DFT results

When Si$_2$CGe(1 0 0) [Pmn2$_1$] (film 8.5 angstroms in thickness) is calculated with PBE, the CBM depth below vacuum is 4.5 eV.
When MgZn$_3$S$_2$Se$_2$(11$\bar{2}$0) [P3m1] (film 10.0 angstroms in thickness) is calculated with PW91, the CBM depth below vacuum is 3.8 eV.
We ran LDA on a 2D slab of WMoS$_2$Se$_2$ [Cm] (3-layer) (remark: doubtful) and found that its CBM depth below vacuum is 4.4 eV.
We ran r2SCAN+rVV10 on a 2D slab of GaNbS$_2$Se$_2$ [Pm] (2-layer) (remark: doubtful: the smearing may have much effect on the result) and found that its CBM depth below vacuum is 5.4 eV.
We ran WC on a 2D slab of GST124 (remark: doubtful) and found that its CBM depth below vacuum is 4.1 eV.
When a 2D slab of boron phosphide is calculated with optB86b-vdW, the CBM depth below vacuum is 4.3 eV.
When a 2D slab of In$_2$Ga$_2$Se$_3$Te [Pm] (2-layer) is calculated with PBE+D3(BJ) (remark: doubtful), the CBM depth below vacuum is 4.2 eV.
When intermetallic Li$_2$MgPb(0001) [P6$_3$/mmc] (film 4.3 angstroms in thickness) is calculated with HSEsol, the CBM depth below vacuum is 2.3 eV.